First-principles data

[LDA] ZrNiGe (space group Pnma), (100) surface, 6.5 Å film (remark: doubtful: it includes the strain energy of another functional's geometry): surface energy σ = 2.43 J/m^2
[r2SCAN] Ir4Rh3 intermetallic (space group I4/mmm, #139), (101)-oriented surface, 8.0 Å thick: surface energy σ = 2.87 J/m^2
[HSE12s] W2NiB2 (space group Immm), (010) surface, 4.5 Å film (remark: doubtful: it includes the strain energy of another functional's geometry): surface energy σ = 3.32 J/m^2
[PBEsol] Sc2Co3Ga (space group P63/mmc), (10-10) surface, 8.6 Å film: surface energy σ = 2.25 J/m^2
[r2SCAN] discandium carbide (11-20) surface (space group P-3m1, #164), 6.6 Å thick: surface energy σ = 1.64 J/m^2
[r2SCAN+rVV10] Tl2MnCl2Br4 (space group I4/mmm), (101) surface, 17.1 Å film (remark: doubtful: it includes the strain energy of another functional's geometry): surface energy σ = 0.17 J/m^2
[SevenNet-0 (machine-learned potential)] TiV2Mn intermetallic (space group Immm, #71), (100)-oriented surface, 5.8 Å thick: surface energy σ = 2.62 J/m^2
[HISS] BaZnO2 (space group Pna21), (100) surface, 15.8 Å film (remark: doubtful: it includes the strain energy of another functional's geometry): surface energy σ = 0.49 J/m^2